Calculated properties

Within HSE12s, P(C) (next to 3 Mo and 3 Zr) in Zr₂TiMoC₄ (#160) (1 in 16) (remark: doubtful: the cell, or its vacuum, may be too small for this result) is found to have a density of states N(E) averaged over approximately EF ± 0.4 eV of 0.144 states/eV per atom.

NaLiRa₂Ag₂As₄ (#21) was studied in DFT (PBEsol), where its density of states N(E) averaged over approximately EF ± 0.4 eV equals 0.255 states/eV per atom, its G_Hill equals 30.78 GPa, its E_Hill equals 76.72 GPa, its largest normal-mode wavenumber at the simulation cell's Brillouin-zone center equals 311.2 cm⁻¹, its energy of mixing ΔE_mix (reference states: LiRaAgAs₂ and NaRaAgAs₂, both in space group I4̄m2) equals -0.511 meV/atom and its Poisson's ratio νH in the Hill approximation equals 0.246.

Mn(Cu) in Sr₂Cu (#140) (1 in 8) was studied in hybrid DFT (HSE06), where its density of states N(E) averaged over approximately EF ± 0.4 eV equals 0.711 states/eV per atom, its spin polarization near EF equals -2.03 %, its cell spin magnetic moment equals 5.717 Bohr magnetons and its maximum site-projected spin moment equals 4.780 Bohr magnetons.

Cu(Ni) in Co₅NiS₈ (#216) (1 in 4) was studied in r2SCAN+rVV10, where its density of states N(E) averaged over approximately EF ± 0.4 eV equals 0.564 states/eV per atom.

Within DFT (PBEsol), neutral V(Cu) (next to 8 Au and 4 Cu) in Au₄Cu₃In (#12) (32-atom cell) (remark: doubtful: it relaxed to a cell whose proportions differ from the given one's by over 8%) is found to have a density of states N(E) averaged over approximately EF ± 0.4 eV of 0.305 states/eV per atom.

Within DFT (PBEsol), Co(Rh) (site 1 of 3) in Sc₂Ir₃Rh₃B₄ (#10) (1 in 6) is found to have a density of states N(E) averaged over approximately EF ± 0.4 eV of 0.425 states/eV per atom.

A neutral S vacancy (site 1 of 2) in Sc4S3 (Cmmm) (28-atom cell) was studied in DFT (r2SCAN), where its density of states N(E) averaged over approximately EF ± 0.4 eV equals 0.601 states/eV per atom.

Within DFT (PBEsol), Si(Ge) in V₄GaGe (#123) (1 in 4) is found to have a density of states N(E) averaged over approximately EF ± 0.4 eV of 0.782 states/eV per atom.

Co substituting for Fe in MnFeSi2 (P4/mmm) (1 in 8) was studied in DFT (r2SCAN), where its density of states N(E) averaged over approximately EF ± 0.4 eV equals 0.669 states/eV per atom.

Within hybrid DFT (HSE06), RhCo₈ (#139) (remark: doubtful: the cells may be in different spin or electronic states, so their differences needn't come from the stated change) is found to have a density of states N(E) averaged over approximately EF ± 0.4 eV of 0.435 states/eV per atom, a spin polarization near EF of -49.27 % and a maximum site-projected spin moment of 2.048 Bohr magnetons.

Within hybrid DFT (HSE06), Mg(Ti) in TiCoSi (#189) (11.1% Mg) is found to have a density of states N(E) averaged over approximately EF ± 0.4 eV of 0.320 states/eV per atom.

LaMn₄Al₈ (#139) was studied in DFT (PBEsol) (remark: not the ground state), where its density of states N(E) averaged over approximately EF ± 0.4 eV equals 0.742 states/eV per atom, its spin polarization near EF equals -10.78 % and its maximum site-projected spin moment equals 2.172 Bohr magnetons.

Rh(Ni) in TiCoNiCu (#216) (1 in 8) was studied in mBEEF, where its density of states N(E) averaged over approximately EF ± 0.4 eV equals 0.451 states/eV per atom.

Within hybrid DFT (HSE06), neutral V(Ga) in Sc₄RuCu₂Ga (#166) (32-atom cell) is found to have a density of states N(E) averaged over approximately EF ± 0.4 eV of 0.491 states/eV per atom.

Neutral Fe(Co) (site 3 of 3) in Fe₁₃Co₃ (#123) (32-atom cell) was studied in BEEF-vdW, where its density of states N(E) averaged over approximately EF ± 0.4 eV equals 0.744 states/eV per atom, its spin polarization near EF equals -2.95 %, its cell spin magnetic moment equals 75.62 Bohr magnetons and its maximum site-projected spin moment equals 2.573 Bohr magnetons.

Hf substituting for Sc in ScZrCoZn (F-43m) (1 in 8) was studied in HSEsol, where its density of states N(E) averaged over approximately EF ± 0.4 eV equals 0.448 states/eV per atom, its spin polarization near EF equals 20.14 %, its cell spin magnetic moment equals 5.738 Bohr magnetons and its maximum site-projected spin moment equals 1.837 Bohr magnetons.

Neutral Arᵢ in AuAg (#164) (36-atom cell) was studied in DFT (PBEsol) (remark: doubtful), where its density of states N(E) averaged over approximately EF ± 0.4 eV equals 0.311 states/eV per atom.

Neutral V(Ge) in Rh₃Ge₂ (#164) (30-atom cell) was studied in DFT (r2SCAN) (remark: doubtful), where its density of states N(E) averaged over approximately EF ± 0.4 eV equals 0.422 states/eV per atom.

Mo(Nb) (site 3 of 6) in Nb₁₄WPt (#65) (1 in 28) was studied in DFT (r2SCAN), where its density of states N(E) averaged over approximately EF ± 0.4 eV equals 0.958 states/eV per atom.

Within LAK, Ti₆SnGePt (#174) is found to have a density of states N(E) averaged over approximately EF ± 0.4 eV of 0.880 states/eV per atom.

Mn₂PdNi₉ (#123) was studied in DFT (r2SCAN), where its density of states N(E) averaged over approximately EF ± 0.4 eV equals 0.796 states/eV per atom, its spin polarization near EF equals -52.75 % and its maximum site-projected spin moment equals 3.585 Bohr magnetons.

Zr(Sc) in ScPt₂Si₂ (#129) (1 in 8) was studied in DFT (PBEsol), where its density of states N(E) averaged over approximately EF ± 0.4 eV equals 0.406 states/eV per atom.

Within GAM, neutral Cᵢ in ZrCd₃ (#221) (32-atom cell) is found to have a density of states N(E) averaged over approximately EF ± 0.4 eV of 0.632 states/eV per atom.

NbCrPt₆ (#123) was studied in WC, where its density of states N(E) averaged over approximately EF ± 0.4 eV equals 0.796 states/eV per atom, its spin polarization near EF equals 52.23 % and its maximum site-projected spin moment equals 3.251 Bohr magnetons.